First-principles data

solid Ti(C5H4tBu)(C5H7N2)Cl2 (C5H7N2 has SMILES Cc1cc(C)[n-]n1) (P-1 phase, molecular solid, 2 formula units in each primitive cell) was studied in rev-vdW-DF2, where its mean Ti–Cl bond distance equals 2.308 Å, its mean Ti–N bond distance equals 2.009 Å, its mean Ti–C bond distance equals 2.375 Å, its shortest intermolecular C···H distance equals 2.60 Å, its shortest nonbonded C...C distance between molecules equals 3.23 Å and its shortest intermolecular Cl···H distance equals 2.78 Å.